DFT results

Within r²SCAN+rVV10, rutile TiO2 with 1 Ti replaced by Al and 1 by Sb in a supercell of 8 formula units (stress-free orthorhombic cell (Imm2), most stable ordering examined) (remark: not checked against measurements) is found to have a share of O in the valence band edge of 0.98, a share of Ti in the conduction band edge of 0.79, a share of O in the conduction band edge of 0.13 and a share of Sb in the conduction band edge of 0.06. the Rb–Mo pair (neutral atoms, isolated) (lowest-energy spin-unrestricted solution found) was studied in scalar-relativistic r²SCAN (remark: the basis may hold a barely bound electron too tightly), where its expectation value of S² (0.35 Å apart) equals 0.75. An In atom (bonded to 5 O; 3.68 Å from the defect) at interstitial H (charge +1; as a hydroxyl; nearest metals Ga at 2.3 Å, Zn at 2.5 Å, Zn at 2.5 Å, In at 2.6 Å and Zn at 2.7 Å) in a-InGaZnO4 was studied in HSE06 on r²SCAN geometries (remark: such values missed their lab check, which had only other elements; a learned potential made the glass), where its quadrupole coupling C_Q of ¹¹⁵In equals 263 MHz. wurtzite-structure GaN with 33.3% of its cation sites occupied by Gd ((0001) film, equibiaxial strain -3%, one SQS realization, cell contents Ga32Gd16N48) was studied in GGA-PBEsol (remark: not checked against measurements), where its longitudinal sound speed along c at open circuit equals 6.02 km/s. a free-standing (111) film of 5 cation layers cut from polar orthorhombic (Pca21) HfO2 (polar axis c, with 1 × (O replaced by 2 Cl) on each face per 45 Å² cell) was studied in r²SCAN+rVV10 (remark: not checked against measurements; the k-mesh can miss a band edge), where its electron affinity (from the bulk band edge, polarization's positive face) equals 2.17 eV and its electron affinity (from the bulk band edge, polarization's negative face) equals 4.22 eV. the gas-phase dissociative electron attachment e⁻ + Si(CH2tBu)(OMe)3 → Si(CH2tBu)(OMe)2⁻ + OCH3 was studied in B2GP-PLYP-D3(BJ)//ωB97X-D3(BJ) (remark: not checked against measurements), where its thermochemical threshold energy at 0 K equals 4.09 eV. Within r²SCAN-D4//ωB97X-D3(BJ), the gas-phase ion-pair process e⁻ + CH3CF2CH3 → CH3CF2⁺ + CH3⁻ + e⁻ (parent molecule: 2,2-difluoropropane) (remark: not checked against measurements) is found to have a thermochemical threshold energy at 0 K of 11.61 eV. amorphous OsAl (a-OsAl) (structure obtained by quenching the liquid) was studied in r²SCAN on PBEsol geometries (remark: a learned potential made the glass), where its density of states at the Fermi level equals 0.53 states/(eV atom) and its energy above the Pm-3m crystal equals 0.332 eV/atom. N in an interstitial position (N_i) in B3 aluminum phosphide was studied in G₀W₀@r²SCAN + r²SCAN relaxation energies (remark: a lower state may be missing; a charge may not be stable; a doubtful quasiparticle; not converged with the cell's size; not checked against measurements), where its transition level above valence band (+2/+1) equals 0.26 eV. Within rev-vdW-DF2, *Mo(CH2CHCH2)2 + *O → *Mo(CH2CHCH2) + *CH2CH(CH2)O on Mo(110) (remark: this method missed its lab check; only an estimate, as no saddle converged) is found to have an activation barrier from the separately adsorbed reactants of 2.70 eV. Within GGA-PBEsol, Hf0.5Zr0.5O2:La (Pca2₁, 6.25% cation-site substitution, 1.56% of O sites vacant for charge balance) ((001) film with ε_xx = ε_yy = +3% in the film plane, one quasirandom Hf15Zr15La2O63 supercell, monodomain, index 1 for the long axis, index 3 for the polarization direction relative to fluorite) (remark: not checked against measurements) is found to have an elastic constant C44 of 70 GPa, an elastic constant C55 of 31 GPa and an elastic constant C66 of 70 GPa. Within HSE06-D3(BJ)//r²SCAN+rVV10, the reaction SiH2* → SiH* + H* (decomposition of an adsorbed fragment; the group's H moves to a surface Ge atom that is two bonds from its site) bridging the two atoms of one dimer (Ge and Ge) on clean Ge(001)-(2×1) apart from the reaction site (cell cross-section 2.56 nm² parallel to the surface) (remark: r2SCAN+rVV10 missed its lab check on barriers) is found to have an activation barrier of 1.48 eV and a reverse barrier of 1.17 eV.